Task: estimate the harmonic transition-state theory on rev-vdW-DF2 result for Si2H6* dissociation to SiH3SiH2* + H* on O/Ru(10-15) with 8.9 O atoms/nm² (supercell area of 1.35 nm²) (remark: this method missed its lab check on clean surfaces' barriers; the layer rearranges into a higher form than its reference, and a lower one may exist; an adsorbate has partly split; an adsorbed state may be short-lived; the search may have missed a lower arrangement of the layer; the barrier may be too low, as DFT didn't follow the whole path).
Answer: log10 of the backward rate constant in s⁻¹ (300 °C, per site at unit coverages) 3.1